CaScCu2Ge2 [P-3m1], (11-20) surface, 4.2 Å film by HSE03 => density of states within about 0.2 eV of the Fermi level 0.465 states/eV per atom
NiAu3 (110) [P4/mmm], 8.2 Å film by DFT (PBEsol) (remark: doubtful) => density of states within about 0.2 eV of the Fermi level 1.052 states/eV per atom